Simulation summary

## orthorhombic FePt$_{6}$Cu$_{5}$ (space group Immm, no. 71)
r²SCAN results
bulk elastic modulus: 216 GPa

## monoclinic MgZr$_{5}$In$_{6}$ (space group C2/m, no. 12)
r²SCAN results
bulk elastic modulus: 93 GPa

## orthorhombic Cs$_{3}$PSe$_{4}$ (space group Pnma, no. 62)
r2SCAN+rVV10 results
bulk elastic modulus: 17 GPa

## triclinic YVSe$_{2}$S$_{2}$ (space group P$\bar{1}$, no. 2)
r2SCAN+rVV10 results
bulk elastic modulus: 21 GPa

## monoclinic Ga$_{2}$AlAsTe$_{3}$ (space group Cm, no. 8)
r2SCAN+rVV10 results
bulk elastic modulus: 44 GPa

## Cs2SiTe2S (space group C2/m)
r2SCAN+rVV10 results
bulk elastic modulus: 12 GPa

## monoclinic Zr$_{2}$Ni$_{6}$Zn (space group C2/m, no. 12)
r²SCAN results
bulk elastic modulus: 183 GPa

## tetragonal Sr$_{2}$Ag$_{4}$ZnSn$_{3}$ (space group P$\bar{4}$m2, no. 115)
r²SCAN results
bulk elastic modulus: 57 GPa